Computed values

| Compound | Space group | System | Theory | Remark | Result |
|---|---|---|---|---|---|
| Ni5SiP | P4/mmm | - | r²SCAN | - | density of states within about 0.2 eV of the Fermi level 0.550 states/eV per atom |
| MgAuZn2 | I4/mmm | - | r²SCAN-L | - | resistivity times mean free path, ρλ (in the basal plane) 11.54 10⁻¹⁶ Ω m²; resistivity times mean free path, ρλ (along c) 15.41 10⁻¹⁶ Ω m² |
| CuZn2Si | Pmm2 | at the lattice parameters of CuZn2Al | HSE12s | - | density of states within about 0.2 eV of the Fermi level 0.307 states/eV per atom |
| RbKLi2Se2 | P4mm | - | GGA-PBEsol | - | elastic constant C13 16.58 GPa; elastic constant C33 35.19 GPa; elastic constant C44 12.00 GPa; Poisson's ratio (Hill average) 0.249; longitudinal speed of sound in a polycrystal 3.663 km/s; transverse speed of sound in a polycrystal 2.118 km/s |
| HfZr2Co6Sn3 | Immm | - | HSE | - | net magnetic moment 0.6 μB/atom |
| RuCo2Ag | P3m1 | pressurized to 9 GPa | r²SCAN | - | volume 13 Å³/atom |
| CaZn2SeO6 | R3 | - | MACE-MPA-0+D3(BJ) (machine-learned potential) | - | bulk modulus 139 GPa |
| Ga2NP | P3m1 | (10-10) in-plane biaxial strain of +2.4%, no out-of-plane cell relaxation | r²SCAN | doubtful | phonon-limited resistivity at 300 K 48 μΩ cm |
| Ni4Mn3Cu | Fmm2 | - | AM05 | - | net magnetic moment 1.6 μB/atom |
| CsKCa2P2 | P4mm | - | GGA-PBEsol | without LO-TO splitting | highest zone-center phonon frequency 248 cm-1 |
| YRh2B2C | I4/mmm | - | GGA-PBEsol | - | resistivity from phonons at 300 K (in the basal plane) 16.28 μΩ cm; resistivity from phonons at 300 K (along c) 18.04 μΩ cm; electron-phonon coupling constant λ 0.362; electrons' mean free path at 300 K 8.546 nm |
| infinite-layer LaNiO2 | - | - | r²SCAN | doubtful | volume 13 Å³/atom |
| Lu4CS2 | Cmmm | - | GGA-PBEsol | - | bulk modulus 92 GPa |
| SbTe | I4/mmm | - | HSEsol | - | calculated band gap 0.0 eV |
| Ta4Nb4MnFe | Cmmm | - | HISS | - | volume 16 Å³/atom |
| full-Heusler TiFe2Ge | Fm-3m | on the lattice of TiFe2Si | BEEF-vdW | - | lowest optical phonon at the zone centre (negative if imaginary) 262.1 cm⁻¹ |